Crystal & Case & Method & Remark & Result \\
\hline
amorphous SiO2 with a surface fluorine density of 4.1 nm⁻² & N atom (bonded to 3 C, and to Si of the surface) of intact adsorbed NMe3, surface concentration Γ = 0.69 nm⁻² & PBEsol ΔSCF on r2SCAN+rVV10 geometries & its lab check passed, but had no case like this; one small patch, and a learned potential made the glass; the surface is metastable, as it has a lower form & BE(N 1s) relative to E_vac of the surface prior to adsorption (single-line experimental calibration) 406.84 eV \\
bare monoclinic HfO2(001) & surface O atom (bonded to 2 Hf, and to Ta of the adsorbate; 0.1 Å above the adsorbate-free surface's top heavy atom) beside reacted Ta(NMe2)5 (split into C8H24N4Ta (on Hf and O) and C2H6N (on Hf)), coverage 0.95 per nm² & HSE06 ΔSCF on r2SCAN+rVV10 geometries & its lab check passed, but had no case like this; the surface is metastable, as it has a lower form; includes a rearrangement of the slab; other products may be lower & BE(O 1s) relative to E_vac of the surface prior to adsorption (single-line experimental calibration) 536.06 eV; ΔBE(O 1s) vs. the substrate peak 0.02 eV \\